Calculated properties

* amorphous Al2O3 film surface with an areal OH density of 7.2/nm², reaction C2H2N3* + H2 → triazole + H* at a full inhibitor layer of 1,2,4-triazole (bound by triazole + OH* → C2H2N3* + H2O; 2.7 per nm²), 1.11 nm² surface unit cell, gas-phase pressure of 10 Pa: transition-state theory on HSE06-D3(BJ)//r2SCAN+rVV10 (remark: r2SCAN+rVV10 missed its lab check on layers' densities and losses; one patch of a glass that a learned potential made; the slab has a lower form) activation energy of the reaction from the adsorbed state, from the local Arrhenius slope at 250 °C 2.67 eV, log10 of the first-order rate constant for reaction of the adsorbed species, in s⁻¹, at 250 °C -13.9, log10 of the reverse rate constant in s⁻¹ at 250 °C 5.8, Arrhenius activation energy for product desorption into the gas phase at 250 °C 0.92 eV, log10(k_des/s⁻¹) of the gaseous product at 250 °C 9.3, log10 of the reaction probability per impingement at T = 250 °C -28.3
* pristine Ru(0001), reaction Ru(C6H6)(chd) → C12H13Ru* + H* (by C-H scission; Ru(C6H6)(chd) = (benzene)(1,3-cyclohexadiene)ruthenium), 1.01 nm² surface unit cell, gas-phase pressure of 10 Pa: transition-state theory on r2SCAN+rVV10 (remark: this method missed its lab check on sticking probabilities; crowded by its periodic images; the adsorbed molecule has a nearly broken bond) activation energy of the reaction from the adsorbed state, from the local Arrhenius slope at 250 °C 0.81 eV, log10 of the prefactor of the reaction from the adsorbed state in s⁻¹ at 250 °C 14.8, log10 of the first-order rate constant for reaction of the adsorbed species, in s⁻¹, at 250 °C 6.9
* amorphous HfO2 with 6.7 OH per nm², reaction [C4H9S]* + HfCp(NMe2)3 → NMe2* + [C4H9S]Hf(C5H5)(NMe2)2 (HfCp(NMe2)3 = (cyclopentadienyl)tris(dimethylamido)hafnium) at a full inhibitor layer of butanethiol (bound by BuSH + OH* → C4H9S* + H2O; 3.3 per nm²), 1.19 nm² cell, gas at 10 Pa: transition-state theory on rev-vdW-DF2//r2SCAN+rVV10 (remark: not checked against measurements; from a constrained structure, not a true saddle; one patch of a glass that a learned potential made; with estimated vibrations) activation energy of the reaction from the adsorbed state, from the local Arrhenius slope at 250 °C 1.51 eV, log10 of the first-order rate constant for reaction of the adsorbed species, in s⁻¹, at 250 °C -2.8, log10 of the reverse rate constant in s⁻¹ at 250 °C 3.2, log10 of the reaction probability per impingement at T = 250 °C -16.0
* amorphous SiO2 with 4.1 OH per nm², reaction O-H* + MoO2Cl2 → O-MoO2Cl* + HCl at a full inhibitor layer of bis(dimethylamino)dimethylsilane (bound by SiMe2(NMe2)2 + H* → SiC4H12N* + C2H7N; 2.1 per nm²), 1.45 nm² cell, gas at 10 Pa: transition-state theory on r2SCAN+rVV10 (remark: not checked against measurements; one patch of a glass that a learned potential made; the slab has a lower form; with estimated vibrations) activation energy of the reaction from the adsorbed state, from the local Arrhenius slope at 400 °C 0.86 eV, log10 of the prefactor of the reaction from the adsorbed state in s⁻¹ at 400 °C 13.2, log10 of the first-order rate constant for reaction of the adsorbed species, in s⁻¹, at 400 °C 6.8, log10 of the reverse rate constant in s⁻¹ at 400 °C 11.2, log10 of the reaction probability per impingement at T = 400 °C -4.3
* amorphous Si3N4 with 4.3 NH2 and 4.3 NH per nm², reaction N-H* + BuCCH → N-(BuCCH·H)* (BuCCH = 1-hexyne), 1.16 nm² cell, gas at 10 Pa: transition-state theory on optB88-vdW//r2SCAN+rVV10 (remark: r2SCAN+rVV10 missed its lab check on sticking probabilities; its edge-sharing tetrahedra may be unusually reactive; one patch of a glass that a learned potential made; the slab has a lower form; with estimated vibrations) activation energy of the reaction from the adsorbed state, from the local Arrhenius slope at 250 °C 1.70 eV, log10 of the first-order rate constant for reaction of the adsorbed species, in s⁻¹, at 250 °C -4.9, log10 of the reverse rate constant in s⁻¹ at 250 °C -13.7, log10 of the reaction probability per impingement at T = 250 °C -14.7
* pristine Cu(111), reaction [I]* + HfCl4 → Cl* + [I]HfCl3 at a full inhibitor layer of iodoethane (bound by EtI → C2H5* + I*; 2.7 per nm²), 1.48 nm² surface unit cell, gas-phase pressure of 10 Pa: transition-state theory on optB88-vdW//r2SCAN+rVV10 (remark: not checked against measurements; from a constrained structure, not a true saddle; the products lie above the transition state; the top may be a constrained point on the way into the layer; with estimated vibrations) activation energy of the reaction from the adsorbed state, from the local Arrhenius slope at 250 °C 0.22 eV, log10 of the first-order rate constant for reaction of the adsorbed species, in s⁻¹, at 250 °C 10.3, log10 of the reaction probability per impingement at T = 250 °C -8.6
* bare W(110), reaction [C5H14NSi]* + Mo(NtBu)2(NMe2)2 → NMe2* + [C5H14NSi]Mo(NtBu)2(NMe2)* (Mo(NtBu)2(NMe2)2 = bis(tert-butylimido)bis(dimethylamido)molybdenum) at a full inhibitor layer of (dimethylamino)trimethylsilane (bound by SiMe3(NMe2) → SiC5H14N* + ½ H2; 2.0 per nm²), 1.48 nm² cell, gas at 10 Pa: transition-state theory on optB88-vdW//r2SCAN+rVV10 (remark: not checked against measurements; its electronic state is in doubt; with estimated vibrations) activation energy of the reaction from the adsorbed state, from the local Arrhenius slope at 250 °C 2.11 eV, log10 of the first-order rate constant for reaction of the adsorbed species, in s⁻¹, at 250 °C -11.1, log10(r_fwd / s⁻¹) per site at 250 °C, reverse reaction neglected -18.6
* clean (100)-oriented TiN surface, reaction [C4H9S]* + Hf(NMe2)4 → NMe2* + [C4H9S]Hf(NMe2)3 (Hf(NMe2)4 = tetrakis(dimethylamido)hafnium) at a full inhibitor layer of butanethiol (bound by BuSH → C4H9S* + ½ H2; 5.6 per nm²), less one molecule per cell,, 1.78 nm² surface unit cell, gas-phase pressure of 10 Pa: transition-state theory on rev-vdW-DF2//r2SCAN+rVV10 (remark: not checked against measurements; from a constrained structure, not a true saddle; its electronic state is in doubt; the reference layer relaxed to a lower form; with estimated vibrations) activation energy of the reaction from the adsorbed state, from the local Arrhenius slope at 250 °C 3.55 eV, log10 of the first-order rate constant for reaction of the adsorbed species, in s⁻¹, at 250 °C -26.4
* amorphous Ta2O5 with 4.7 OH per nm², reaction O-H* + RuO4 → O-RuO3(OH)*, 1.27 nm² cell, gas at 10 Pa: transition-state theory on r2SCAN+rVV10 (remark: this method missed its lab check on sticking probabilities; a lower path may exist; one patch of a glass that a learned potential made; the slab has a lower form) activation energy of the reaction from the adsorbed state, from the local Arrhenius slope at 250 °C 1.38 eV, log10 of the prefactor of the reaction from the adsorbed state in s⁻¹ at 250 °C 11.0, log10 of the first-order rate constant for reaction of the adsorbed species, in s⁻¹, at 250 °C -2.3, log10 of the reverse rate constant in s⁻¹ at 250 °C 9.8, log10(r_fwd / s⁻¹) per site at 250 °C, reverse reaction neglected -7.5